DFT results

Sr6Ag5Zn (space group Cmmm) by r²SCAN → Ag 4d orbital occupancy per atom 9.9, occupied Ag 4d band center relative to the Fermi level -4.90 eV, Zn 3d orbital occupancy per atom 10, occupied Zn 3d band center relative to the Fermi level -7.25 eV
Rb5ThO5 (space group C2/m) by r²SCAN → O 2p orbital occupancy per atom 5.0, occupied O 2p band center relative to the Fermi level -1.15 eV
LiYbW2O8 (space group P2/c) by r²SCAN → O 2p orbital occupancy per atom 4.8, centroid of the occupied O 2p PDOS (E_VBM = 0) -2.43 eV
AgRuVO6 (space group C2/c) by r²SCAN → Ag 4d orbital occupancy per atom 9.4, centroid of the occupied Ag 4d PDOS (E_VBM = 0) -2.96 eV, Ru 4d orbital occupancy per atom 5.5, centroid of the occupied Ru 4d PDOS (E_VBM = 0) -4.57 eV, V 3d orbital occupancy per atom 2.9, centroid of the occupied V 3d PDOS (E_VBM = 0) -4.32 eV